Si(001)-2×1 with H termination, reaction GeH3SiH3(g) + H* → SiH3* + GeH4(g) (exchange with a surface group; the molecule's Si atom gives one of its own H atoms to the leaving group, and takes the surface's) at a surface Ge atom next to Si, computational cell spanning 2.36 nm^2 / RPBE//r²SCAN+rVV10 (remark: not checked against measurements) / reactant Ead (negative for exothermic adsorption): 0.38 eV / overall reaction energy ΔE (isolated reactants → isolated products): -0.10 eV / relative energy of the adsorbed product state before desorption (separated reactants = 0): 0.06 eV / E_des of the gas-phase product: -0.17 eV
(3 OH + H2O)/AlN(0001) with one adsorbate atop every surface Al, band of the Al-O stretch of OH2 bonded to Al (mixed with the motion of the slab's own bonds; 3 modes per cell), slab model with a cell area of 1.0 nm² / rev-vdW-DF2 (remark: the slab has an unscreened polarization field) / harmonic freq. (intensity-weighted avg.): 591 cm-1
m-zirconium(IV) oxide, Ga substitutional on Zr, charge 0, spin 1/2, about C1 symmetry, nucleus: O with 1 Ga at 2.03 Å and 2 Zr at 2.03 to 2.05 Å, 2.71 Å from the atom with the most spin / r²SCAN on HSE06 geometries (remark: a lower, rearranged state exists; in a test radical the isotropic part was over 25% off the all-electron value) / isotropic hyperfine parameter a for ¹⁷O: -4.18 MHz / ¹⁷O anisotropic hfi parameter (A∥ − a)/2: -5.80 MHz
wet chemical oxidation of the Si-Si bond of SiH2(SiH3)-SiH3 (Si cluster model) with aqueous H2SO5, extra explicit H2O: 3, etchant: 1 M and preassociated, oxidation: single-step / ωB97M-V/C-PCM//B3LYP-D4 (remark: this method missed its lab check; the change with temperature is unreliable; another saddle is lower in this method) / log10 of the per-bond transition state theory rate in s⁻¹ at 80 °C with 1 M preformed etchant complex: -11.1 / log10 of the per-bond transition state theory rate in s⁻¹ at 130 °C with 1 M preformed etchant complex: -9.3
cubic cadmium(II) telluride, Ni substitutional on Cd, under the most favourable growth conditions for the dopant, Δμ_Ni = -0.01 eV and Δμ_Cd = -0.63 eV relative to the elemental phases / r²SCAN+rVV10 with HSE06 band edges (remark: not checked against measurements) / charge-state 0 formation energy (EF at the VB maximum): 0.86 eV / charge-state -1 formation energy (EF at the VB maximum): 2.02 eV / charge-state -2 formation energy (EF at the VB maximum): 4.16 eV / formation energy (EF = Eg/2): 0.86 eV
hydroxylated monoclinic HfO2(-111), with 2.3 terminal OH and 2.3 bridging OH per nm², band of the O-H stretch of weakly hydrogen-bonded OH bonded to Al and Hf (one mode per cell) at the reacting site after the step O-H* + AlEt3 → O-AlEt2* + C2H6, 1.3 nm² cell / r²SCAN+rVV10 (remark: the product may have lower forms) / avg. bond length (stretching bonds): 0.967 Å / Cartesian interatomic force constant along the bond: 46.7 eV/Å² / H···C hydrogen bond distance: 2.56 Å
cubic gallium monoarsenide, As on the Ga site complexed with a Te substitutional on As, most favourable atomic arrangement for each defect charge / r2SCAN / relaxation volume in charge state +1 with the Fermi level at the valence band maximum: 17.1 Å3 / relaxation volume ΔV_rel of the +1 charge state, Fermi energy at the conduction band edge: 34.9 Å3 / linear strain dependence of the formation energy under in-plane biaxial tension on (001), defect charge +1, Fermi level pinned at the valence band edge: -89 meV/% / strain derivative of the defect formation energy for uniaxial stress along [110] (tensile strain positive), charge state +1, EF at the VBM, minimum over defect orientations: -59 meV/% / max. dE_f/dε over orientations (uniaxial stress ∥ [110], tensile ε > 0, q = +1, EF = E_VBM): -29 meV/%
Si(100)-(2×1):F with one F per dimer atom, etch step (*Si)2(*SiF)Si• + SF4(g) → (*Si)2(*SiF)SiF + SF3(g) (the dangling bond taking F from SF4), lateral cell size: 1.18 nm² / r²SCAN+rVV10 (remark: a structure isn't fully relaxed) / r(Si–F) (newly formed bond, product): 1.60 Å
a-In-Sn-Zn-O (In:Sn:Zn = 1:1:1) containing an H_i defect, independent structural model 5 with 150 atoms / HISS + transition-state theory with r²SCAN prefactors (remark: a learned potential made the glass; the activation energy is too high, to judge by measurements on In-Ga-Zn oxides) / effective activation energy of defect diffusion, charge state +1, 100 to 400 °C: 1.63 eV / base-10 logarithm of the diffusivity prefactor D0 in cm²/s in the +1 charge state, 100–400 °C: 0.4
gaseous BH3(NH3), name: amminetrihydridoboron / binary-encounter-Bethe (BEB) theory on G0W0 levels//ωB97X-D3(BJ) (remark: not checked against measurements) / Maxwellian EII rate coefficient at kT_e = 2 eV: 1.8e-16 m³/s / Maxwellian EII rate coefficient at kT_e = 3 eV: 1.5e-15 m³/s / Maxwellian EII rate coefficient at kT_e = 5 eV: 1e-14 m³/s / Maxwellian EII rate coefficient at kT_e = 10 eV: 5e-14 m³/s
Cl diffusion along the bcc W Σ5[001](310) STGB / r2SCAN (remark: this method missed its lab check) / energy of substitutional Cl relative to the lowest-energy Cl configuration there: 0.00 eV / energy penalty for Cl as an interstitial or interstitialcy relative to its most stable state there: 0.27 eV
polar orthorhombic (Pca21) Hf0.5Zr0.5O2 with Sr on 3.12% of the cation sites, compensating vacancies on 1.56% of the O sites and uncompensated vacancies on 3.12% of the O sites, stress-free, one quasi-random Zr16Hf15SrO61 cell, single domain, axis 1 the long one and 3 along the polarization as counted from fluorite / LDA (remark: not checked against measurements) / piezoelectric coefficient e33: -1.50 C/m2 / piezoelectric coefficient e31: -0.76 C/m2 / piezoelectric coefficient e32: -1.30 C/m2 / piezoelectric coefficient e15: 0.03 C/m2 / piezoelectric coefficient e24: 0.78 C/m2